| Compound | Space group | Theory | Formation energy [eV/atom] |
|---|---|---|---|
| Ni3Au2CuSn6 | P-3m1 | PET-OMat-S (machine-learned potential) | -0.20 |
| Sr6N2BiSb | Fm-3m | LDA | -1.28 |